DFT results

crystal	case	functional	remark	result
t-ZrO2 (001) slab in vacuum (P42/nmc, 6 cation layers)	indexed on a 3.6 × 3.6 × 5.2 Å cell, with 2 × (O replaced by NH) on each face per 26 Å² cell	r2SCAN+rVV10	not checked against measurements	mean metal–ligand bond distance ⟨d⟩ in metal layer 1 numbered from the surface and averaged over the two faces 2.079 Å; mean metal–ligand bond distance ⟨d⟩ in metal layer 2 numbered from the surface and averaged over the two faces 2.152 Å; mean metal–ligand bond distance ⟨d⟩ in metal layer 3 numbered from the surface and averaged over the two faces 2.154 Å
unsupported 8-cation-layer Hf0.5Zr0.5O2 (110) slab cleaved from the monoclinic P21/c phase	Hf and Zr in alternate planes, with 2 H2O taken up on each face per 38 Å² cell	r2SCAN+rVV10	not checked against measurements	mean metal–ligand bond distance ⟨d⟩ in metal layer 1 numbered from the surface and averaged over the two faces 2.115 Å; mean metal–ligand bond distance ⟨d⟩ in metal layer 2 numbered from the surface and averaged over the two faces 2.140 Å; mean metal–ligand bond distance ⟨d⟩ in metal layer 3 numbered from the surface and averaged over the two faces 2.131 Å; mean metal–ligand bond distance ⟨d⟩ in metal layer 4 numbered from the surface and averaged over the two faces 2.135 Å
a free-standing (-111) film of 5 cation layers cut from monoclinic (P21/c) HfO2	with 1 NH3 taken up on each face per 44 Å² cell	r2SCAN+rVV10	not checked against measurements	mean metal–ligand bond distance ⟨d⟩ in metal layer 1 numbered from the surface and averaged over the two faces 2.124 Å; mean metal–ligand bond distance ⟨d⟩ in metal layer 2 numbered from the surface and averaged over the two faces 2.126 Å; mean metal–ligand bond distance ⟨d⟩ in metal layer 3 numbered from the surface and averaged over the two faces 2.126 Å
self-supporting (110)-cut sheet of tetragonal anatase (I41/amd) TiO2 made up of 8 layers of cations	bare	r2SCAN+rVV10	not checked against measurements	mean metal–ligand bond distance ⟨d⟩ in metal layer 1 numbered from the surface and averaged over the two faces 1.811 Å; mean metal–ligand bond distance ⟨d⟩ in metal layer 2 numbered from the surface and averaged over the two faces 1.956 Å; mean metal–ligand bond distance ⟨d⟩ in metal layer 3 numbered from the surface and averaged over the two faces 1.929 Å; mean metal–ligand bond distance ⟨d⟩ in metal layer 4 numbered from the surface and averaged over the two faces 1.945 Å